Calculated properties

[r²SCAN, quasi-harmonic to first order] kesterite-type Ag2ZnGeS4: mean Grüneisen parameter at 300 K by r2SCAN = 0.83, thermal pressure coefficient at 300 K by r2SCAN = 1.45 MPa/K
[r²SCAN] hexagonal Mn3Pt(10-11) slab in P63/mmc: surface energy = 1.76 J/m²
[AMSET (on r²SCAN's bands)] monoclinic Sm2Si2O7 in P21/c, wavelength: 193, thickness: 2000, diameter: 50, bias: 3, gap: HSE06, bands: semilocal, electron mobility: 19 (remark: with an input set by hand): mobility of holes in the photodiode = 1.5 cm²/(V s)
[r²SCAN+U+rVV10] orthorhombic Sr4CoSbO8 in Cmmm: density = 5.61 g/cm³, energy above competing phases = -15 meV/atom
[HSE06] rhombohedral HgInAsSe in R3m, temperature: 300: lattice thermal conductivity along c at 300 K by the Boltzmann equation in HSE06 = 1.67 W/(m K)
[r²SCAN+rVV10] Hf2CuSi4 in Cmcm, (041) surface: work function = 4.92 eV
[GW (G₀W₀@r²SCAN)] Rb2CdSiSe4 in I-42m, start: r²SCAN: calculated band gap = 4.11 eV
[HSE06] fergusonite YNbO4 in C2/c: lattice thermal conductivity along a at 300 K by the Boltzmann equation in HSE06 = 5.29 W/(m K), lattice thermal conductivity along b at 300 K by the Boltzmann equation in HSE06 = 3.78 W/(m K), lattice thermal conductivity along c at 300 K by the Boltzmann equation in HSE06 = 5.35 W/(m K), free path beyond which half of the heat is carried at 300 K by the Boltzmann equation in HSE06 = 12.4 nm, mean lattice thermal conductivity with one isotope of each element at 300 K by the Boltzmann equation in HSE06 = 4.80 W/(m K), share of the heat-carrying phonons' scattering that is by four-phonon collisions at 300 K by the Boltzmann equation in HSE06 = 7.7 %
[r²SCAN, harmonic] HfAs in Fm-3m: lowest optical phonon at Γ (negative if imaginary) by r2SCAN = 209 cm⁻¹, highest phonon at Γ without the LO shift by r2SCAN = 209 cm⁻¹, lowest phonon among the waves that double the cell (negative if imaginary) by r2SCAN = 40 cm⁻¹, most imaginary phonon (negative, or 0 if there is none) by r2SCAN = 0 cm⁻¹, top of the phonon spectrum by r2SCAN = 231 cm⁻¹, mean phonon frequency by r2SCAN = 141 cm⁻¹
[r²SCAN+rVV10] rhombohedral ordered Hg0.2Zn0.8Se in R3m: shear modulus = 25 GPa, Young's modulus = 65 GPa
[r²SCAN+rVV10] Ti3Cu2O in P4132: formation energy = -1.05 eV per atom
[r²SCAN] orthorhombic Cu2ZnSiSe2S2 in Pmn21: static dielectric constant = 9.5
[Boltzmann equation in r²SCAN] orthorhombic CaSc2O4 in Pnma, temperature: 300: mean lattice thermal conductivity at 300 K by the Boltzmann equation in r2SCAN = 6.98 W/(m K), lattice thermal conductivity in r2SCAN at 300 K in the worst direction = 4.77 W/(m K), ratio of the lattice thermal conductivity in r2SCAN at 300 K in the best direction to that in the worst = 2.37, mean width of the phonons, as a share of their frequency, in r2SCAN at 300 K = 1.8 %, share of the lattice thermal conductivity that is tunnelling between modes at 300 K by the Boltzmann equation in r2SCAN = 9.77 %
[r²SCAN] orthorhombic ZnFeGaO4 in Imma: formation energy = -1.81 eV per atom
[AMSET (on r²SCAN's bands)] orthorhombic Sr7TiN6 in Pbcn: mobility of electrons in the photodiode = 30.1 cm²/(V s), mobility of holes in the photodiode = 0.9 cm²/(V s)
[r²SCAN] rhombohedral Al6MoO12 in R-3: formation energy = -2.90 eV per atom